Calculated properties

* Al1 Fe2 Rh3 (#164): r²SCAN modulus of rigidity 86 GPa, elastic modulus 228 GPa
* Cl1 Ga1 Te1 (#58): HSE06+D3 enthalpy of formation -0.83 eV atom⁻¹